Computed values

TlMo6Se8 (R-3) (r2SCAN structure) was studied in PBEsol, where its (ρ₀λ)_a, constant mean free path equals 46.7 ×10⁻¹⁶ Ω m², its c-axis ρ₀λ figure of merit in the constant-mean-free-path approximation equals 40.5 ×10⁻¹⁶ Ω m² and its resistivity-mean free path product ρλ in the constant-λ approximation (from the orientationally averaged conductivity) equals 44.4 ×10⁻¹⁶ Ω m². LuCu<sub>2</sub> intermetallic (#74) (r2SCAN structure, axes a < b < c) was studied in PBEsol, where its (ρ₀λ)_a, constant mean free path equals 8.49 ×10⁻¹⁶ Ω m², its (ρ₀λ)_b, constant mean free path equals 15.3 ×10⁻¹⁶ Ω m², its c-axis ρ₀λ figure of merit in the constant-mean-free-path approximation equals 15.4 ×10⁻¹⁶ Ω m² and its resistivity-mean free path product ρλ in the constant-λ approximation (from the orientationally averaged conductivity) equals 12.1 ×10⁻¹⁶ Ω m². RbBi2 (Fd-3m) (r2SCAN structure) was studied in LAK (remark: without dispersion, so weakly bound layers or chains may lie too far apart), where its ρ₀λ figure of merit in the constant-mean-free-path approximation equals 14.5 ×10⁻¹⁶ Ω m². AgMo<sub>6</sub>Te<sub>6</sub> (silver molybdenum telluride) (#12) (r2SCAN structure, axes b < c < a) was studied in r²SCAN with spin–orbit coupling (remark: without dispersion, so weakly bound layers or chains may lie too far apart), where its resistivity-mean free path product ρλ in the constant-λ approximation (from the orientationally averaged conductivity) equals 70.7 ×10⁻¹⁶ Ω m². Within LAK, TlZr<sub>2</sub>C MAX phase (r2SCAN structure) is found to have a (ρ₀λ)_a, constant mean free path of 16.1 ×10⁻¹⁶ Ω m², a c-axis ρ₀λ figure of merit in the constant-mean-free-path approximation of 76.1 ×10⁻¹⁶ Ω m² and a resistivity-mean free path product ρλ in the constant-λ approximation (from the orientationally averaged conductivity) of 21.8 ×10⁻¹⁶ Ω m². Zr5Ir3 (P63/mcm) (r2SCAN structure) was studied in r²SCAN with spin–orbit coupling, where its (ρ₀λ)_a, constant mean free path equals 40.2 ×10⁻¹⁶ Ω m², its c-axis ρ₀λ figure of merit in the constant-mean-free-path approximation equals 12.9 ×10⁻¹⁶ Ω m² and its resistivity-mean free path product ρλ in the constant-λ approximation (from the orientationally averaged conductivity) equals 23.5 ×10⁻¹⁶ Ω m². Within TASK, beta-Pd<sub>3</sub>Mg (#221) (remark: not checked against measurements) is found to have a ρ₀λ figure of merit in the constant-mean-free-path approximation of 9.06 ×10⁻¹⁶ Ω m². YCuAl (P-62m) (r2SCAN structure) was studied in HSE06, where its (ρ₀λ)_a, constant mean free path equals 17.2 ×10⁻¹⁶ Ω m², its c-axis ρ₀λ figure of merit in the constant-mean-free-path approximation equals 11.5 ×10⁻¹⁶ Ω m² and its resistivity-mean free path product ρλ in the constant-λ approximation (from the orientationally averaged conductivity) equals 14.8 ×10⁻¹⁶ Ω m².